With r2SCAN+rVV10, we obtain for the band of the O-H stretch of hydrogen-bonded OH bonded to Si (the 2nd highest in wavenumber of 3 such; one mode per cell) at the reacting site after the step O-H* + SiMe2(NMe2)2 → O-SiMe(NMe2)2* + CH4 on amorphous SiO2 with 4.1 OH per nm² (1.5 nm² cell) (remark: not checked against measurements; one small patch, and a learned potential made the glass; the product may have lower forms) a per-cell infrared absorption intensity for light polarized normal to the surface of 0.0 km/mol.
With one-shot HSE06 on r2SCAN+rVV10 orbitals and geometries, we obtain for a freestanding anatase (I41/amd) TiO<sub>2</sub> (001) slab with 6 cation layers (2×2 slab model with a 57 Å² cross section, 3 HF added to each of its two faces) (remark: not checked against measurements; sensitive to the arrangement of H; the k-mesh can miss a band edge) a mean IE of the two faces of 8.50 eV.
Calculations on an F atom (bonded to B) of intact adsorbed BF3 on amorphous Al<sub>2</sub>O<sub>3</sub> with 7.2 F atoms/nm² (0.90 nm⁻² coverage) with HSE06 ΔSCF on r2SCAN+rVV10 geometries (remark: not checked against measurements; one small patch, and a learned potential made the glass; the surface is metastable, as it has a lower form; a bond of the surface opens) yield a F 1s XPS chemical shift referenced to the F atom bonded to B in the free BF<sub>3</sub> molecule of -2.14 eV.
Calculations on the beryllium–cesium neutral-atom pair in isolation (most stable electronic state found within the spin-unrestricted approach) with scalar-relativistic Hartree-Fock (remark: unlike r2SCAN's) yield a net number of unpaired electrons at 0.45 Å of 1, a net number of unpaired electrons at 0.5 Å of 1 and a net number of unpaired electrons at 2.2 Å of 3.